DFT results

AM05 run on FeSc3O [Pm-3m], biaxially strained by -1% in the (111) plane finished: theoretical band gap = 0.00 eV
DFT (LDA) run on Al3GaInSb5 [Imm2] finished: theoretical band gap = 0.47 eV
DFT-r2SCAN run on CaSr2O3 [P-3m1], biaxially strained by +0.5% in the (0001) plane finished: theoretical band gap = 3.80 eV
DFT-HSE06 run on AlCuMg2Se4 [I-42m], biaxially strained by -3% in the (100) plane finished: theoretical band gap = 2.77 eV
DFT-PBEsol run on InGa4N5 [Imm2] finished: theoretical band gap = 0.97 eV; vs expt.: In0.20Ga0.80N (alloy, P63mc): band gap 2.4 eV (film, 298 K, n-type, corrected for Fermi energy using interpolated electron mass, resonant Raman scattering)
PBEsol+U run on ordered Cd0.5Zn0.5S [R3m], under uniaxial strain of -1.6% in the [0001] direction finished: theoretical band gap = 1.38 eV
DFT-HSE06 run on Ba5CaSi2O2 [Imm2] finished: theoretical band gap = 0.24 eV
DFT-HSE06 run on ThCr2Si2-type Co2SrSi2, biaxially strained by +1% in the (001) plane finished: theoretical band gap = 0.00 eV
DFT-HSE06 run on 1T-MnSe2, biaxially strained by +0.75% in the (0001) plane finished: theoretical band gap = 0.00 eV
DFT-HSE06 run on In4PAsSb2 [P3m1] finished: theoretical band gap = 0.00 eV
HSE06+D3 run on GaBNAs [P-6m2], biaxially strained by -3% in the (0001) plane, cell otherwise fixed finished: theoretical band gap = 0.47 eV
vdW-DF-cx run on SrInBi2 [C2/m] finished: theoretical band gap = 0.00 eV
HSE06+D3(BJ) run on Cr2CP2 [C2/m], cell parameters taken from V2CP2 finished: theoretical band gap = 0.00 eV
DFT (LDA) run on Nb3VCN3 [P3m1] finished: theoretical band gap = 0.00 eV
DFT-HSE06 run on Au3RhHf2 [P4mm], under uniaxial strain of -0.5% in the [110] direction finished: theoretical band gap = 0.00 eV
DFT-HSE06 run on GaRhWTi [Imm2] finished: theoretical band gap = 0.00 eV